First-principles data

amorphous InGaZnO4 quenched at 270 K/ps, hydroxyl's H at an O vacancy holding two H (charge +2) by r2SCAN (remark: such values missed their lab check, which had only other elements; a learned potential made the glass; some sites include a lasting rearrangement of the glass) → mean abs(C_Q) for ²H over 8 sites 0.251 MHz, ²H C_Q magnitude (min. of 8 sites) 0.220 MHz, largest absolute ²H quadrupole coupling constant C_Q among 8 sites 0.267 MHz, 1σ spread in the magnitude of C_Q(²H) across 8 sites 0.019 MHz